* WSi₃O₈ [Immm]: r2SCAN meta-GGA enthalpy of formation -2.49 eV per atom
* D022 Pd₃In, Ag dopant on a Pd site (site 1 of 2), 1 in 24: r2SCAN+rVV10 ΔE_sub 0.20 eV
* half-Heusler NbCoGe, W dopant on a Nb site, 1 in 8: DFT (PBEsol) ΔE_sub 1.80 eV
* ZrTa₄C₃ [P6₃/mmc], Sn dopant on a Ta site (6-fold site), 12.5% Sn: r2SCAN meta-GGA density of electronic states g(E) within roughly 0.4 eV on either side of the Fermi level 0.486 states/eV per atom